Calculations on Li5InCl8 (F-43m) with r²SCAN yield a dNN(Li–Cl) of 2.37 angstrom and a dNN(In–Cl) of 2.39 angstrom.
With r²SCAN, we obtain for AcAlRuO6 (P-31c) a dNN(Al–O) of 1.90 angstrom, a dNN(Ru–O) of 1.91 angstrom and a dNN(Ac–O) of 2.53 angstrom.
Calculations on Na2SrCeCl8 (P2/m) with r2SCAN+rVV10 yield a dNN(Ce–Cl) of 2.62 angstrom, a dNN(Na–Cl) of 2.68 angstrom and a dNN(Sr–Cl) of 2.76 angstrom.
Calculations on Tl2MnBr4Cl (P4/mmm) with r2SCAN+U+rVV10 yield a dNN(Mn–Cl) of 2.41 angstrom, a dNN(Mn–Br) of 2.54 angstrom and a dNN(Tl–Br) of 3.50 angstrom.
With r2SCAN+rVV10, we obtain for Pr2Y2BBr5 (C2/m) a dNN(Y–B) of 2.52 angstrom, a dNN(Pr–B) of 2.71 angstrom, a dNN(Y–Br) of 2.88 angstrom and a dNN(Pr–Br) of 3.03 angstrom.
With r2SCAN+rVV10, we obtain for GeSeS (Pmm2) a dNN(Ge–S) of 2.25 angstrom and a dNN(Ge–Se) of 2.36 angstrom.
Calculations on Rb4KNp3O12 (I4/mmm) with r2SCAN+U yield a dNN(Np–O) of 1.84 angstrom, a dNN(K–O) of 2.54 angstrom and a dNN(Rb–O) of 3.10 angstrom.
Calculations on YbNi4P2 (P42/mnm) with r²SCAN yield a dNN(Ni–P) of 2.28 angstrom and a dNN(Yb–P) of 2.77 angstrom.
With r2SCAN+U, we obtain for Sr2CoPtO6 (P21/c) a dNN(Co–O) of 1.90 angstrom, a dNN(Pt–O) of 1.98 angstrom and a dNN(Sr–O) of 2.52 angstrom.
Calculations on ZrGeAs (Pnma) with r²SCAN yield a nearest-neighbour spacing d(Ge–Ge) of 2.57 angstrom, a dNN(Ge–As) of 2.75 angstrom and a dNN(Zr–As) of 2.79 angstrom.
Calculations on SrCaPd4In2 (P-6m2) with r²SCAN yield a dNN(Pd–In) of 2.73 angstrom, a dNN(Ca–Pd) of 2.89 angstrom and a dNN(Sr–Pd) of 3.19 angstrom.
With r²SCAN, we obtain for La2Rh4Sn3Bi (P-4m2) a dNN(Rh–Sn) of 2.59 angstrom, a dNN(Rh–Bi) of 2.69 angstrom and a dNN(La–Rh) of 3.47 angstrom.